Crystal	Symmetry	Case	Functional	Volume [Å³/atom]
V$_2$ZnTe$_4$	C2/m	-	HSE06	24.7
Ga$_4$In$_3$P$_6$As	R3m	-	r²SCAN	22.9
Mg$_2$BN$_2$Br	C2/c	-	MACE-MPA-0 (machine-learned potential)	15.9
CuAlTi$_2$	P4/mmm	-	HSE12	15.1
InAlPSb	Pmm2	at 0.5 GPa	PBEsol	26.8
NbTaTi$_2$N$_4$	P3m1	-	SevenNet-l3i5 (machine-learned potential)	12.7
Sn$_2$CdPb$_3$Te$_6$	Amm2	-	HISS	32.6
Mg2SnPbS2Se2	Cm	-	PET-OMAD-S (machine-learned potential)	22.4